First-principles data

Q: What does HSE06 give for a film, in (110) orientation, of MgTiCuIn (t ≈ 11 Å, outermost In atoms replaced with Ga)?
A: The electronic density of states near the Fermi level (within about 0.2 eV) is 0.360 states/eV per atom, the spin polarization P close to the Fermi level is 8.52 % and the largest local magnetic moment (spin contribution) is 1.098 μ_B.

Task: estimate the PBEsol result for a (001) film of SrCuSn2 (about 9 Å thick, with Ge for the outermost Sn).
Answer: electronic density of states near the Fermi level (within about 0.2 eV) 0.505 states/eV per atom

Task: estimate the r2SCAN result for a (001)-oriented surface of orthorhombic Ir₂Rh [Immm] (8.1 Å thick layer).
Answer: electronic density of states near the Fermi level (within about 0.2 eV) 1.281 states/eV per atom

Q: What does optB88-vdW give for Y2IrIn [P4/mmm] (remark: doubtful)?
A: The electronic density of states near the Fermi level (within about 0.2 eV) is 0.496 states/eV per atom.

Q: What does HSE06 give for a (110)-oriented surface of cubic TaMo₃ [Fm3̄m] (6.7 Å thick layer)?
A: The electronic density of states near the Fermi level (within about 0.2 eV) is 0.845 states/eV per atom.

Task: estimate the PBEsol result for a (100)-oriented surface of tetragonal BaAg₂BiAs [P4/nmm] (7.0 Å thick layer) (remark: doubtful).
Answer: electronic density of states near the Fermi level (within about 0.2 eV) 0.592 states/eV per atom

Q: What does LDA give for tetragonal Ti₃MoRu₂ [P4/mmm]?
A: The electronic density of states near the Fermi level (within about 0.2 eV) is 0.706 states/eV per atom.

Task: estimate the HSE06 result for a (110)-oriented surface of cubic Nb₂VW [Fm3̄m] (9.0 Å thick layer).
Answer: electronic density of states near the Fermi level (within about 0.2 eV) 0.822 states/eV per atom

Q: What does HSE06 give for hexagonal LaNi₂In [P6₃/mmc]?
A: The electronic density of states near the Fermi level (within about 0.2 eV) is 0.523 states/eV per atom.

Task: estimate the PBEsol result for a (001)-oriented surface of orthorhombic La₃FeC₃ [Cmcm] (8.2 Å thick layer).
Answer: electronic density of states near the Fermi level (within about 0.2 eV) 0.696 states/eV per atom, spin polarization P close to the Fermi level 14.12 % and largest local magnetic moment (spin contribution) 0.832 μ_B

Task: estimate the HSE03 result for the (110) surface of Ca2PtAu [P4/mmm] (5.0 Å film) (remark: doubtful).
Answer: electronic density of states near the Fermi level (within about 0.2 eV) 0.358 states/eV per atom

Q: What does r2SCAN give for a (101)-oriented surface of tetragonal Sc₅ZrIn₄ [P4/mmm] (9.7 Å thick layer)?
A: The electronic density of states near the Fermi level (within about 0.2 eV) is 0.947 states/eV per atom.

Task: estimate the mBEEF result for a film, in (101) orientation, of TiBi₂ (≈9-Å-thick layer).
Answer: electronic density of states near the Fermi level (within about 0.2 eV) 0.693 states/eV per atom

Q: What does TM give for a (100)-oriented surface of tetragonal IrCuZnGa [I4̄m2] (9.5 Å thick layer)?
A: The electronic density of states near the Fermi level (within about 0.2 eV) is 0.348 states/eV per atom.

Task: estimate the PBEsol result for a (100)-oriented surface of tetragonal CuSn₄ [P4/nbm] (9.4 Å thick layer).
Answer: electronic density of states near the Fermi level (within about 0.2 eV) 0.477 states/eV per atom

Q: What does PBEsol give for the (101) surface of LaNi4Ge2 [I4/mcm] (13.1 Å film)?
A: The electronic density of states near the Fermi level (within about 0.2 eV) is 0.694 states/eV per atom.

Task: estimate the PBEsol result for a (111)-oriented surface of cubic ZrCd₃ [Pm3̄m] (15.0 Å thick layer).
Answer: electronic density of states near the Fermi level (within about 0.2 eV) 0.788 states/eV per atom

Q: What does r2SCAN give for tetragonal VNi [P4/mmm]?
A: The electronic density of states near the Fermi level (within about 0.2 eV) is 0.848 states/eV per atom and the average Fermi velocity is 3.845 10⁵ m/s.

Task: estimate the LDA result for a (001)-oriented surface of monoclinic Ti₂Cr₂C₃ [C2/m] (4.8 Å thick layer).
Answer: electronic density of states near the Fermi level (within about 0.2 eV) 0.793 states/eV per atom

Q: What does mBEEF give for tetragonal MgZr₂Mo [P4/mmm]?
A: The electronic density of states near the Fermi level (within about 0.2 eV) is 0.917 states/eV per atom and the average Fermi velocity is 3.333 10⁵ m/s.

Task: estimate the HSE06 result for a (0001)-oriented surface of rhombohedral RuPt₂Al₄ [R3̄m] (13.7 Å thick layer).
Answer: electronic density of states near the Fermi level (within about 0.2 eV) 0.327 states/eV per atom

Q: What does MVS give for tetragonal La₄In₂O [I4/mmm]?
A: The electronic density of states near the Fermi level (within about 0.2 eV) is 0.585 states/eV per atom.

Task: estimate the r2SCAN result for hexagonal CePdCd [P6̄2m].
Answer: electronic density of states near the Fermi level (within about 0.2 eV) 2.528 states/eV per atom, spin polarization P close to the Fermi level 69.71 % and largest local magnetic moment (spin contribution) 0.766 μ_B

Q: What does PBEsol give for a (110)-oriented surface of tetragonal LiPdH [P4/mmm] (3.9 Å thick layer)?
A: The electronic density of states near the Fermi level (within about 0.2 eV) is 0.147 states/eV per atom.

Q: What does HISS+SOC give for rhombohedral titanium diselenide (TiSe₂) [R3̄m]?
A: The electronic density of states near the Fermi level (within about 0.2 eV) is 0.059 states/eV per atom.

Task: estimate the r2SCAN+rVV10 result for a (100)-oriented surface of orthorhombic Ta₂NbWRu₂ [Cmmm] (8.9 Å thick layer).
Answer: electronic density of states near the Fermi level (within about 0.2 eV) 0.759 states/eV per atom

Task: estimate the PBEsol result for a (110)-oriented surface of tetragonal FeCo₂Al₃ [P4/mmm] (8.0 Å thick layer).
Answer: electronic density of states near the Fermi level (within about 0.2 eV) 0.870 states/eV per atom, spin polarization P close to the Fermi level -43.85 % and largest local magnetic moment (spin contribution) 2.078 μ_B

Task: estimate the SOGGA result for BaY4In5 [P4/mmm] (remark: doubtful).
Answer: electronic density of states near the Fermi level (within about 0.2 eV) 0.582 states/eV per atom

Q: What does HSE06 give for a film, in (100) orientation, of Ir₂CoNi (≈7-Å-thick layer)?
A: The electronic density of states near the Fermi level (within about 0.2 eV) is 0.434 states/eV per atom, the spin polarization P close to the Fermi level is -5.96 % and the largest local magnetic moment (spin contribution) is 2.229 μ_B.

Task: estimate the r2SCAN+rVV10 result for a (101̄0)-oriented surface of trigonal Sc₃Pd₂Ni [P3̄m1] (11.8 Å thick layer).
Answer: electronic density of states near the Fermi level (within about 0.2 eV) 0.673 states/eV per atom

Q: What does r2SCAN+SOC give for WMo3Ru4 [P-6m2]?
A: The electronic density of states near the Fermi level (within about 0.2 eV) is 0.821 states/eV per atom.

Task: estimate the PBEsol result for a (001)-oriented surface of orthorhombic Au₅Ag₆Cu [Immm] (18.1 Å thick layer).
Answer: electronic density of states near the Fermi level (within about 0.2 eV) 0.276 states/eV per atom